compound & case & theory & zero-point energy [eV] \\
\hline
gaseous IrO3 & name: iridium trioxide & ωB97X-D3(BJ) & 0.217 \\